Calculated properties

## MgLaCuGa2 intermetallic (I-4m2, #119), (100)-oriented surface, film 4.3 angstroms in thickness
r2SCAN results
surface energy per unit area: 1.1 J/m^2